DFT results

optB88-vdW run on rhombohedral B4C (R-3m) finished: elastic modulus C33 = 523 GPa, elastic modulus C44 = 147 GPa, elastic modulus C66 = 195 GPa
B3LYP run on calcite-type zinc(II) carbonate finished: elastic modulus C33 = 152 GPa, elastic modulus C44 = 37.3 GPa, elastic modulus C66 = 63.0 GPa